{"compound": "orthorhombic antipolar HfO2 (space group No. 61, Pbca) containing silicon on 6.25% of its cation sites", "system": "coherent with the (001) plane of the polar phase at -2% biaxial strain, in its own most stable orientation, one SQS supercell (Hf30Si2O64)", "method": "r²SCAN+rVV10", "mean Si charge state from Bader partitioning, positive for electron loss [e]": 3.28, "mean Hf charge state from Bader partitioning, positive for electron loss [e]": 2.73, "mean O charge state from Bader partitioning, positive for electron loss [e]": -1.38}